Formula; System; Functional; Result
low-cristobalite SiO₂ (101) facet terminated by single silanols at 4.9/nm²; "surface O atom (bonded to H and Si, and to Zn of the adsorbate; donating an H bond to O; level with the adsorbate-free surface's top heavy atom; one of 2 alike) beside intact adsorbed ZnCl2, surface coverage 0.61 nm⁻²"; r2SCAN on r2SCAN+rVV10 geometries; "ground-state q_Bader(O) -1.45 e; q_Bader(O) with the core hole (hole charge included) -0.89 e; initial-state O 1s CLS range over like atoms (max − min) 0.13 eV"
baddeleyite-type HfO₂; Hᵢ-V_O associate, charge -1, on the O site with 4 Hf at 2.14 to 2.25 Å, atom: O with 4 Hf at 2.09 to 2.28 Å, 2.2 Å from the defect; r2SCAN meta-GGA; "O Bader charge q (ground state) -1.35 e; Bader charge difference Δq of O (defective minus pristine crystal) 0.00 e"